Simulation summary

polar Pca2₁ Hf0.5Zr0.5O2 containing Zn on 3.12% of cation sites together with compensating O-site vacancies on 1.56% of O sites, stress-free, one quasi-random Zr16Hf15ZnO63 cell, lowest unconstrained path found for polarization reversal in 32 formula units by r²SCAN+rVV10 (remark: not checked against measurements) -> switching barrier 39.4 meV per formula unit
a-InGaZnO (In:Ga:Zn = 10:1:1), O atom (of a hydroxyl; neighbours In at 2.08 Å (which has 5 O), In at 2.20 Å (6 O), In at 2.58 Å (7 O); H at 0.990 Å; 0.99 Å from the defect) at interstitial H (charge -1; as a hydroxyl; nearest metals In at 2.6 Å, In at 2.7 Å, In at 2.7 Å, In at 2.8 Å and In at 2.9 Å) by r²SCAN (remark: not checked against measurements; a learned potential made the glass; it may ionize in a larger cell; metals trap two of the electrons, and in HSE06 such forms are almost never as stable as charge +1; without the cell's charged background, about 0.2 eV higher per unit of positive charge; with the core hole its sign may differ) -> initial-state O 1s binding-energy shift (relative to its element's mean in the defect-free film) -0.03 eV, initial-state O 1s binding-energy shift (relative to the same atom without the defect) -0.03 eV
a-InGaO (In:Ga = 1:1), nearest metal to an H on metal at an O vacancy holding one H (charge +1) by r²SCAN (remark: such values missed their lab check, which had only other elements; a learned potential made the glass; some sites include a lasting rearrangement of the glass) -> size of the quadrupole coupling C_Q of ¹¹⁵In (mean over 4 sites where that is In) 240 MHz, size of the quadrupole coupling C_Q of ¹¹⁵In (lowest of 4 sites where that is In) 206 MHz, size of the quadrupole coupling C_Q of ¹¹⁵In (highest of 4 sites where that is In) 285 MHz, scatter (1σ) of the size of the quadrupole coupling C_Q of ¹¹⁵In (over 4 sites where that is In) 35 MHz
a-Si3N4 slab terminated by NH2 (4.3 nm⁻²) and NH (4.3 nm⁻²), bis(cyclopentadienyl)ruthenium adsorbed on a full inhibitor layer of acetic acid (bound by AcOH + NH2* → C2H3O2* + NH3; 4.3 per nm²), 1.16 nm² cell by transition-state theory on ωB97M-V//r²SCAN+rVV10 (remark: not checked against measurements; one patch of a glass that a learned potential made; the slab has a lower form; with estimated vibrations) -> Arrhenius activation energy of molecular desorption (250 °C) 0.75 eV, log10 of the rate constant of molecular desorption in s⁻¹ (150 °C) 7.3, log10 of the rate constant of molecular desorption in s⁻¹ (250 °C) 9.0, log10 of the rate constant of molecular desorption in s⁻¹ (350 °C) 10.2
a-GaZnO (Ga:Zn = 1:2), O atom (neighbours Ga at 1.83 Å (which has 3 O), Ga at 1.85 Å (4 O), Zn at 1.92 Å (4 O); 2.79 Å from the defect) at an O vacancy (charge +1; the missing O was bonded to 1 Ga and 3 Zn; nearest metals Ga at 1.6 Å, Zn at 2.0 Å, Zn at 2.2 Å, Zn at 2.3 Å and Zn at 3.2 Å) by LAK on r²SCAN geometries (remark: not checked against measurements; a learned potential made the glass; this form is never the stable one in HSE06) -> isotropic ¹⁷O hyperfine coupling -65.2 MHz, principal ¹⁷O hyperfine value (smallest in size) -57.2 MHz, principal ¹⁷O hyperfine value (middle in size) -57.3 MHz, principal ¹⁷O hyperfine value (largest in size) -81.1 MHz
a free-standing (010) film of 6 cation layers cut from polar orthorhombic (Pca21) Hf0.5Zr0.5O2, polar axis c, Hf and Zr in alternate planes, with 2 H2O taken up on each face per 27 Å² cell by r²SCAN+rVV10 (remark: not checked against measurements) -> mean bond length of O bound to 4 cations (at the surface) 2.17 Å, mean Bader charge of O bound to 4 cations (at the surface) -1.34 e, mean bond length of OH bound to 1 cation (at the surface) 2.01 Å, mean Bader charge of OH bound to 1 cation (at the surface) -0.66 e, mean bond length of OH bound to 2 cations (at the surface) 2.16 Å, mean Bader charge of OH bound to 2 cations (at the surface) -0.68 e
cubic silver [Fm-3m], Cr_Ag at the unstable stacking fault along the 1/6[11-2] slip path on (111) by r²SCAN -> Bader charge of Cr (on the site nearest the fault plane) 0.74 e, distance from Cr to its nearest atom (on the site nearest the fault plane) 2.83 Å, Bader charge of Cr (far from the fault) 0.74 e, distance from Cr to its nearest atom (far from the fault) 2.896 Å, relaxation volume (far from the fault) -0.6 Å³
interstitial H near the interface of Al2O3 on GaN(0001), 5.1 Å into the amorphous Al2O3 from interface 1, the Ga face, (0001), of GaN against Al2O3, bonded to 1 O at charge +1, bonded to 1 Al at charge -1 by HSE (remark: one site in one model; includes a wider rearrangement of the stack; the H stays a proton, with its electrons on the stack's own atoms; this method missed its lab check) -> effective correlation energy U (charge 0) -3.80 eV
hydroxylated monoclinic ZrO2(-111), with 4.5 bridging OH per nm², reaction C4H12NSi* + H2 → C4H13NSi + H* at a full inhibitor layer of bis(dimethylamino)dimethylsilane (bound by SiMe2(NMe2)2 + H* → SiC4H12N* + C2H7N; 2.3 per nm²), 1.33 nm² cell, gas at 10 Pa by transition-state theory on rev-vdW-DF2//r²SCAN+rVV10 (remark: r2SCAN+rVV10 missed its lab check on layers' densities and losses; a higher saddle may lie on the way) -> log10 of the net rate per site in s⁻¹, ignoring competing reactions (150 °C) -19.4, log10 of the net rate per site in s⁻¹, ignoring competing reactions (250 °C) -15.3, log10 of the net rate per site in s⁻¹, ignoring competing reactions (350 °C) -12.5, log10 of the net rate per site in s⁻¹, ignoring competing reactions (450 °C) -10.5
amorphous In-Ga-Zn oxide (In:Ga:Zn = 5:1:3), In atom (bonded to 6 O; 2.90 Å from the defect) at interstitial H (charge +1; as a hydroxyl; nearest metals Zn at 2.4 Å, In at 2.7 Å, In at 2.9 Å, In at 2.9 Å and In at 2.9 Å) by LAK on r²SCAN geometries (remark: such values missed their lab check, which had only other elements; a learned potential made the glass; includes a lasting rearrangement of the glass) -> quadrupole coupling C_Q of ¹¹⁵In -182 MHz
gaseous SiHFClBr, name: bromochlorofluorosilane by ωB97X-D3(BJ) -> Br-Si-H angle 111 degrees, Cl-Si-F angle 108 degrees, Cl-Si-H angle 110 degrees, F-Si-H angle 109 degrees
substitutional silver on an tantalum site in a-TaC, mean over sites by RPBE on r²SCAN geometries (remark: not checked against measurements; a learned potential made the glass; some hops differ from the host atom's; other atoms move most in some hops; some hops don't start from their lowest state; only 2 sites gave a value; sites were chosen for an easy hop of the host's atom) -> activation energy of the vacancy hop relative to Ta's own (barrier difference less binding) -1.18 eV